Relaxed structures from a DFT study of interstitial H at the P core of the 30° Shockley partial in GaP (F-43m)

They can include metastable forms and reference structures, such as a clean host or a free molecule. Learned potentials proposed many of the starting structures, and made any amorphous part.

The defect in the dipole's cell (Ga288HP288, charge -1), relaxed in r2SCAN:
577
Lattice="20.6184 -18.908 0.9328 19.5518 18.908 -0.8187 0 0 15.4207" pbc="T T T"
Ga 11.976 6.597 -0.253
P 12.005 8.997 -0.324
Ga 27.625 9.842 -0.281
P 16.549 5.899 -0.158
Ga 25.446 6.679 -0.197
P 18.748 9.038 -0.151
P 25.416 9.037 -0.204
Ga 14.248 9.802 -0.212
P 14.281 12.174 -0.194
Ga 23.196 12.971 -0.15
P 21.084 2.745 -0.055
Ga 16.625 3.54 -0.089
Ga 23.297 3.533 -0.085
P 23.23 5.892 -0.141
Ga 18.775 6.679 -0.134
Ga 20.974 9.822 -0.15
P 20.976 12.182 -0.12
Ga 16.524 12.963 -0.126
P 23.222 15.33 -0.082
P 16.59 15.326 -0.047
Ga 18.833 16.132 -0.025
P 18.974 -0.397 0.078
Ga 14.635 0.407 0.077
Ga 21.187 0.387 0.055
P 16.889 -3.54 0.211
Ga 25.832 -2.749 0.235
P 12.483 -0.435 0.158
Ga 12.498 -2.794 0.283
P 28.17 -6.682 0.392
Ga 10.318 -6.036 0.445
P 10.347 -3.722 0.45
P 30.428 -3.457 0.392
Ga 30.409 -5.847 0.486
P 8.074 -6.725 0.564
Ga 5.874 -2.764 0.676
H 9.041 2.063 0.682
Ga 32.694 -2.707 0.826
P 5.923 -0.392 0.796
Ga 3.77 0.429 0.907
P 39.641 -0.408 1.047
Ga 37.438 0.394 1.108
P 4.045 2.778 1.119
Ga 6.325 3.537 1.094
P 32.867 -0.358 1.223
P 6.374 5.904 1.29
Ga 33.162 3.605 1.434
P 33.199 5.956 1.47
Ga 8.642 6.633 1.495
P 9.251 -0.557 1.619
P 30.952 2.888 1.605
Ga 28.761 6.737 1.606
P 28.746 9.083 1.626
Ga 10.893 9.843 1.567
P 11.256 2.758 1.735
P 13.21 5.9 1.693
P 26.564 5.906 1.722
P 15.402 9.052 1.728
Ga 24.308 9.823 1.733
P 24.414 2.749 1.846
Ga 26.621 3.542 1.777
P 19.897 5.894 1.802
Ga 15.427 6.695 1.757
Ga 22.118 6.678 1.788
P 22.088 9.037 1.774
Ga 17.633 9.83 1.774
P 17.644 12.19 1.804
P 24.305 12.181 1.759
Ga 19.874 12.977 1.818
P 28.89 -0.395 1.884
Ga 24.542 0.389 1.943
P 17.751 2.752 1.869
Ga 19.968 3.534 1.865
Ga 13.396 3.552 1.879
P 19.924 15.336 1.894
Ga 22.151 16.139 1.872
P 22.33 -0.401 1.983
Ga 11.358 0.439 2.022
Ga 17.873 0.396 2.009
P 18.001 -16.144 2.11
Ga 20.222 -15.345 2.074
P 20.238 -3.542 2.114
Ga 15.783 -2.754 2.142
Ga 22.462 -2.758 2.115
P 15.665 -0.397 2.053
P 20.29 -12.983 2.151
Ga 15.862 -12.179 2.212
Ga 22.524 -12.199 2.157
P 15.868 -9.823 2.239
P 22.548 -9.835 2.194
Ga 24.785 -9.053 2.238
Ga 18.089 -9.042 2.196
P 18.069 -6.683 2.187
P 24.778 -6.689 2.219
Ga 20.293 -5.9 2.171
P 13.578 -3.557 2.227
P 26.977 -3.541 2.203
Ga 29.208 -2.715 2.242
Ga 30.941 0.629 2.238
Ga 13.615 -5.913 2.262
Ga 27.018 -5.905 2.292
Ga 9.212 -2.842 2.304
P 29.28 -9.884 2.396
Ga 11.42 -9.063 2.365
P 11.406 -6.713 2.393
P 31.534 -6.679 2.448
Ga 6.967 -5.937 2.504
P 6.993 -3.586 2.548
Ga 7.245 0.422 2.594
Ga 33.785 -5.919 2.655
P 33.839 -3.554 2.734
Ga 36.103 -2.78 2.822
P 2.736 -0.401 2.841
Ga 0.537 0.405 2.902
P 36.336 -0.42 3.018
P 7.551 2.742 3.032
Ga 34.144 0.361 3.119
P 34.243 2.754 3.319
Ga 32.096 6.728 3.417
Ga 9.868 3.436 3.464
Ga 29.885 3.699 3.544
P 9.791 5.832 3.468
P 29.858 6.024 3.535
P 12.022 9.041 3.524
Ga 12.027 6.659 3.576
Ga 14.262 9.827 3.642
Ga 27.637 9.846 3.572
P 27.73 2.758 3.698
P 16.554 5.896 3.703
P 23.238 5.895 3.714
Ga 18.779 6.681 3.726
Ga 25.453 6.688 3.656
P 18.753 9.041 3.705
P 25.423 9.047 3.651
Ga 20.979 9.827 3.706
P 14.282 12.195 3.664
P 20.989 12.189 3.733
Ga 16.523 12.972 3.734
Ga 23.213 12.982 3.703
Ga 27.806 0.373 3.828
P 14.475 2.741 3.816
P 21.091 2.748 3.803
Ga 16.674 3.537 3.812
Ga 23.302 3.535 3.77
P 16.577 15.333 3.818
P 23.268 15.346 3.767
Ga 18.816 16.133 3.833
P 19.015 -0.399 3.927
P 25.611 -0.406 3.91
Ga 21.22 0.391 3.903
P 21.326 -16.136 3.992
Ga 23.569 -15.342 3.989
Ga 19.12 -2.756 4.034
Ga 14.505 0.388 3.965
Ga 16.897 -15.348 4.054
P 16.958 -12.982 4.123
P 23.637 -12.98 4.087
Ga 19.18 -12.193 4.087
Ga 25.885 -12.205 4.142
P 19.197 -9.83 4.12
Ga 21.427 -9.048 4.117
P 21.412 -6.686 4.107
Ga 16.956 -5.902 4.117
Ga 23.645 -5.907 4.132
P 16.907 -3.546 4.065
P 23.591 -3.548 4.065
Ga 12.455 -2.764 4.148
Ga 25.822 -2.758 4.097
P 12.26 -0.419 4.057
P 25.914 -9.835 4.178
Ga 14.759 -9.046 4.178
P 14.74 -6.692 4.174
P 28.174 -6.676 4.246
P 30.442 -3.452 4.241
P 12.546 -9.837 4.261
Ga 28.163 -9.059 4.293
Ga 10.266 -5.886 4.311
Ga 30.415 -5.842 4.337
P 10.232 -3.498 4.324
P 8.067 -6.708 4.419
Ga 5.949 -2.768 4.518
P 6.2 -0.401 4.601
Ga 32.731 -2.738 4.667
Ga 3.951 0.406 4.725
Ga 31.01 0.625 4.719
P 39.577 -0.406 4.916
Ga 37.377 0.398 4.99
P 4.108 2.768 4.958
Ga 6.387 3.53 4.972
P 33.059 -0.415 5.067
P 6.4 5.899 5.136
Ga 33.179 3.612 5.267
P 33.205 5.961 5.325
Ga 8.654 6.653 5.348
P 30.985 2.872 5.421
Ga 10.898 9.855 5.422
P 10.969 2.674 5.539
P 13.162 5.873 5.541
Ga 28.757 6.744 5.486
P 28.744 9.088 5.49
Ga 13.219 3.504 5.646
Ga 26.613 3.546 5.615
P 26.56 5.909 5.578
Ga 15.402 6.666 5.61
Ga 22.121 6.676 5.643
P 15.389 9.032 5.58
P 22.086 9.034 5.63
Ga 17.625 9.817 5.628
Ga 24.306 9.816 5.59
P 24.295 12.171 5.62
P 29.07 -0.343 5.73
P 17.782 2.748 5.749
P 24.408 2.748 5.705
Ga 19.99 3.535 5.734
P 19.901 5.893 5.66
P 17.643 12.18 5.655
Ga 19.874 12.972 5.668
P 19.929 15.334 5.737
Ga 22.156 16.143 5.708
Ga 17.895 0.391 5.836
Ga 24.512 0.388 5.825
Ga 20.217 -15.341 5.926
P 15.693 -0.409 5.862
P 22.309 -0.404 5.855
P 17.99 -16.14 5.967
P 20.287 -12.979 6.005
Ga 22.521 -12.189 6.011
P 22.549 -9.827 6.047
P 18.067 -6.682 6.047
Ga 20.291 -5.9 6.029
P 20.235 -3.542 5.976
Ga 15.791 -2.764 5.988
Ga 22.458 -2.759 5.974
Ga 15.865 -12.175 6.065
P 15.868 -9.82 6.098
Ga 18.088 -9.039 6.053
Ga 24.789 -9.046 6.092
P 24.787 -6.681 6.073
Ga 13.621 -5.921 6.105
Ga 27.029 -5.891 6.146
P 13.586 -3.566 6.054
P 27 -3.522 6.055
Ga 29.238 -2.682 6.09
Ga 11.198 0.368 6.056
P 29.285 -9.871 6.25
Ga 11.421 -9.07 6.189
P 11.41 -6.722 6.187
P 31.533 -6.67 6.306
Ga 6.956 -5.958 6.37
P 6.955 -3.611 6.442
Ga 9.166 -2.875 6.373
Ga 33.782 -5.912 6.52
P 33.826 -3.547 6.613
P 2.764 -0.394 6.624
Ga 36.087 -2.767 6.688
Ga 0.56 0.407 6.705
Ga 7.09 0.419 6.66
P 36.264 -0.403 6.913
Ga 34.055 0.42 7.041
P 7.468 2.749 6.96
P 9.164 -0.586 7.06
P 34.224 2.786 7.181
P 9.768 5.841 7.33
Ga 32.089 6.733 7.272
Ga 9.766 3.455 7.371
Ga 29.895 3.596 7.379
P 29.874 5.956 7.381
Ga 12.012 6.657 7.436
P 12.017 9.038 7.379
Ga 27.624 9.839 7.43
P 27.714 2.774 7.544
Ga 25.447 6.678 7.515
P 25.416 9.035 7.508
Ga 14.261 9.818 7.496
P 14.287 12.186 7.516
Ga 27.886 0.419 7.622
P 14.384 2.741 7.609
Ga 16.608 3.539 7.635
Ga 23.304 3.533 7.633
P 16.54 5.896 7.556
P 23.231 5.891 7.573
Ga 18.77 6.675 7.579
P 18.743 9.035 7.561
Ga 20.97 9.818 7.561
P 20.972 12.178 7.59
Ga 16.528 12.968 7.584
Ga 23.192 12.965 7.559
P 23.214 15.323 7.625
P 25.673 -0.395 7.737
P 21.094 2.744 7.672
P 16.591 15.33 7.662
Ga 18.832 16.133 7.681
P 21.338 -16.135 7.829
Ga 23.585 -15.342 7.821
P 18.98 -0.4 7.796
Ga 14.635 0.396 7.79
Ga 21.192 0.385 7.771
Ga 16.887 -15.342 7.908
P 23.642 -12.98 7.929
Ga 19.177 -12.19 7.94
P 16.893 -3.544 7.928
P 23.601 -3.54 7.917
Ga 19.109 -2.757 7.894
Ga 25.834 -2.75 7.946
P 12.478 -0.441 7.872
P 16.955 -12.979 7.978
Ga 25.892 -12.21 7.99
P 19.199 -9.828 7.974
P 25.916 -9.838 8.029
Ga 14.749 -9.045 8.036
Ga 21.428 -9.043 7.971
P 14.727 -6.689 8.034
P 21.417 -6.682 7.961
Ga 16.946 -5.902 7.976
Ga 23.65 -5.899 7.983
Ga 12.499 -2.804 7.995
P 12.527 -9.819 8.118
P 28.171 -6.677 8.103
P 30.428 -3.454 8.103
Ga 28.162 -9.058 8.151
Ga 10.319 -6.049 8.159
Ga 30.411 -5.843 8.198
P 10.349 -3.736 8.168
P 8.072 -6.729 8.275
Ga 5.866 -2.78 8.385
Ga 32.695 -2.705 8.537
P 5.905 -0.404 8.506
Ga 3.754 0.429 8.613
P 39.636 -0.407 8.749
Ga 37.434 0.395 8.814
P 4.045 2.779 8.827
P 32.868 -0.357 8.934
Ga 6.324 3.547 8.875
P 6.377 5.91 9.006
Ga 33.161 3.605 9.144
P 33.199 5.955 9.18
Ga 8.637 6.648 9.224
P 9.206 -0.592 9.325
P 30.952 2.888 9.316
Ga 28.763 6.736 9.318
P 28.746 9.082 9.338
Ga 10.894 9.847 9.283
P 10.973 2.695 9.386
P 13.159 5.884 9.395
P 26.566 5.905 9.434
P 15.385 9.034 9.439
Ga 24.303 9.817 9.444
Ga 13.207 3.521 9.495
Ga 26.626 3.542 9.49
P 19.889 5.89 9.515
Ga 15.397 6.671 9.468
Ga 22.113 6.673 9.5
P 22.083 9.032 9.485
Ga 17.62 9.817 9.486
P 17.636 12.18 9.515
P 24.296 12.174 9.47
Ga 19.866 12.969 9.528
P 28.891 -0.395 9.596
P 17.729 2.747 9.585
P 24.421 2.747 9.56
Ga 19.954 3.531 9.58
P 19.915 15.33 9.603
Ga 22.141 16.131 9.579
P 22.334 -0.403 9.696
Ga 11.302 0.372 9.724
Ga 17.867 0.392 9.721
Ga 24.545 0.387 9.655
P 17.988 -16.142 9.807
Ga 20.203 -15.34 9.758
P 20.241 -3.544 9.826
Ga 22.464 -2.76 9.827
P 15.658 -0.399 9.768
P 20.287 -12.979 9.853
Ga 15.861 -12.18 9.922
Ga 22.519 -12.19 9.858
P 15.868 -9.824 9.95
P 22.546 -9.828 9.898
Ga 18.089 -9.042 9.907
Ga 24.783 -9.044 9.94
P 18.07 -6.684 9.899
P 24.778 -6.683 9.926
Ga 20.294 -5.902 9.882
P 13.577 -3.561 9.939
P 26.979 -3.542 9.916
Ga 15.781 -2.756 9.855
Ga 30.942 0.629 9.95
Ga 13.615 -5.918 9.974
Ga 27.02 -5.906 10.006
Ga 9.19 -2.878 10.018
Ga 29.21 -2.715 9.955
P 29.279 -9.876 10.111
Ga 11.42 -9.066 10.078
P 11.405 -6.717 10.109
P 31.534 -6.677 10.161
Ga 6.959 -5.951 10.215
P 6.973 -3.601 10.262
Ga 7.19 0.405 10.324
Ga 33.785 -5.918 10.367
P 33.839 -3.553 10.445
Ga 36.104 -2.78 10.532
P 2.72 -0.41 10.542
Ga 0.523 0.402 10.605
P 36.337 -0.42 10.728
Ga 34.145 0.36 10.83
P 7.452 2.725 10.8
P 34.243 2.753 11.028
Ga 32.098 6.727 11.13
P 9.761 5.814 11.193
P 29.86 6.023 11.246
P 12.01 9.027 11.24
Ga 9.748 3.42 11.252
Ga 29.89 3.699 11.256
Ga 12.002 6.642 11.301
Ga 27.635 9.844 11.283
P 27.734 2.757 11.41
P 16.526 5.886 11.413
P 23.237 5.894 11.423
Ga 18.76 6.67 11.436
Ga 25.452 6.687 11.366
P 18.741 9.031 11.415
P 25.421 9.045 11.361
Ga 14.252 9.816 11.355
Ga 20.969 9.819 11.417
P 14.276 12.187 11.375
P 20.98 12.181 11.444
Ga 16.518 12.966 11.445
Ga 23.205 12.974 11.414
Ga 27.808 0.373 11.54
P 14.338 2.741 11.473
P 21.088 2.745 11.51
Ga 16.58 3.525 11.492
Ga 23.3 3.533 11.479
P 16.574 15.329 11.529
P 23.253 15.337 11.478
Ga 18.813 16.13 11.545
P 19.013 -0.401 11.637
P 25.613 -0.407 11.622
Ga 21.218 0.388 11.613
P 21.276 -16.137 11.676
Ga 23.494 -15.331 11.658
Ga 19.12 -2.758 11.745
Ga 14.473 0.391 11.666
Ga 16.897 -15.348 11.761
P 16.958 -12.983 11.832
P 23.622 -12.973 11.784
Ga 19.18 -12.195 11.794
Ga 25.866 -12.179 11.846
P 19.198 -9.832 11.83
Ga 21.427 -9.048 11.827
P 21.413 -6.687 11.818
Ga 16.956 -5.903 11.828
Ga 23.645 -5.907 11.842
P 16.906 -3.546 11.777
P 23.593 -3.548 11.776
Ga 25.823 -2.758 11.809
P 12.234 -0.421 11.765
P 25.906 -9.817 11.88
Ga 14.76 -9.047 11.89
P 14.741 -6.694 11.885
Ga 12.44 -2.769 11.853
P 12.547 -9.839 11.973
Ga 28.164 -9.068 12.018
P 28.175 -6.683 11.962
Ga 10.26 -5.885 12.024
P 10.217 -3.496 12.041
P 30.443 -3.455 11.954
P 8.063 -6.711 12.131
Ga 30.415 -5.847 12.054
Ga 5.93 -2.778 12.234
P 6.171 -0.418 12.324
Ga 32.732 -2.739 12.38
Ga 3.922 0.396 12.428
Ga 31.013 0.625 12.431
P 39.577 -0.409 12.628
P 3.953 2.761 12.622
Ga 6.157 3.557 12.638
Ga 37.377 0.396 12.702
P 33.062 -0.416 12.779
P 6.352 5.913 12.827
Ga 33.185 3.611 12.98
P 33.208 5.959 13.037
P 30.99 2.872 13.133
Ga 8.631 6.59 13.105
Ga 10.886 9.83 13.145
Ga 28.757 6.744 13.197
P 28.744 9.088 13.2
P 10.908 2.662 13.297
Ga 26.613 3.547 13.324
P 13.143 5.859 13.261
P 26.56 5.909 13.288
Ga 15.384 6.658 13.327
Ga 22.116 6.674 13.35
P 15.38 9.024 13.292
P 22.084 9.032 13.339
Ga 17.617 9.812 13.34
Ga 24.303 9.816 13.299
P 24.294 12.171 13.33
P 29.072 -0.344 13.441
P 17.749 2.749 13.422
P 24.408 2.748 13.412
Ga 13.165 3.489 13.385
Ga 19.966 3.532 13.425
P 19.895 5.891 13.365
P 17.639 12.175 13.366
Ga 19.87 12.969 13.38
P 19.925 15.331 13.45
Ga 22.153 16.141 13.424
Ga 17.882 0.393 13.538
Ga 24.51 0.388 13.534
Ga 20.207 -15.342 13.636
P 15.679 -0.401 13.561
P 22.308 -0.405 13.564
P 17.984 -16.142 13.677
P 20.284 -12.98 13.715
Ga 22.516 -12.19 13.721
Ga 20.291 -5.902 13.741
P 20.235 -3.544 13.686
Ga 15.782 -2.757 13.692
Ga 22.457 -2.761 13.685
Ga 15.868 -12.177 13.777
P 15.87 -9.822 13.81
P 22.547 -9.827 13.758
Ga 18.09 -9.042 13.765
Ga 24.786 -9.044 13.805
P 18.068 -6.683 13.758
P 24.785 -6.679 13.784
Ga 13.619 -5.917 13.813
P 13.579 -3.562 13.759
P 27 -3.523 13.767
Ga 29.238 -2.682 13.802
Ga 11.175 0.361 13.774
Ga 11.42 -9.068 13.9
P 11.409 -6.72 13.898
Ga 27.028 -5.892 13.858
P 29.277 -9.913 13.973
P 31.528 -6.688 14.02
Ga 6.954 -5.955 14.082
Ga 9.149 -2.841 14.091
Ga 33.777 -5.921 14.233
P 6.95 -3.611 14.154
P 33.825 -3.554 14.325
P 2.763 -0.398 14.343
Ga 36.086 -2.771 14.4
Ga 0.559 0.402 14.421
Ga 7.059 0.49 14.354
P 7.282 2.819 14.482
P 36.267 -0.405 14.627
P 9.139 -0.552 14.778
Ga 34.057 0.419 14.753
P 34.232 2.785 14.896
Ga 32.09 6.733 14.983
Ga 29.895 3.597 15.09
P 9.743 5.706 15.072
P 29.875 5.956 15.092
Ga 9.68 3.238 15.215
Ga 27.884 0.42 15.332
P 14.413 2.753 15.324
P 27.714 2.774 15.253
P 25.672 -0.394 15.446
P 21.316 -16.139 15.548
Ga 23.553 -15.345 15.545
Ga 16.897 -15.344 15.628
P 23.631 -12.983 15.641
P 23.6 -3.542 15.628
Ga 19.105 -2.754 15.6
P 16.958 -12.981 15.692
Ga 19.181 -12.194 15.655
Ga 25.879 -12.208 15.702
P 19.201 -9.831 15.687
P 25.91 -9.837 15.741
Ga 14.749 -9.043 15.745
Ga 21.43 -9.047 15.685
P 14.726 -6.686 15.742
P 21.418 -6.685 15.673
Ga 16.945 -5.899 15.684
Ga 23.65 -5.902 15.697
P 12.528 -9.818 15.828
Ga 28.161 -9.066 15.862
